DFT-HSE06 predicts that S incorporated on the P sublattice (S_P) (next to 1 Al and 3 In) in In2Al5P3Sb4 (R3m) (with 16.7% sulfur) (remark: doubtful: the cell isn't fully relaxed) has a calculated gap between filled and empty levels of 0.000 eV.
DFT-r2SCAN gives Cd incorporated on the Ga sublattice (Cd_Ga) in AgGaAl5 (P4/mmm) (1/4 substitution) a lattice constant a of 3.963 Å, a lattice constant c of 7.890 Å, a mean distance from the doped site to its 12 nearest neighbours of 2.891 Å and a change in volume per atom of 1.499 %.